crystal  case  theory  remark  thermodynamic charge-state transition energy (+2/0) measured from the valence band top of 4H-SiC [eV]
interstitial C near the interface of SiO2 with the ±c faces of 4H-SiC  1.0 Å into the amorphous SiO2 from interface 1, the Si face, (0001), of 4H-SiC against SiO2, bonded to 1 H + 1 O + 1 Si at charge +2, bonded to 1 O + 3 Si at charge -2  HISS  one site in one model; the defect moves or rebonds away from this site; the same calculation in HSE06 missed its lab check  0.53